Calculated properties

With DFT (r2SCAN), we obtain for the (10-11) surface of hexagonal Nb₄As₃N (P6₃/mmc) a specific surface energy of 1.86 J/m^2.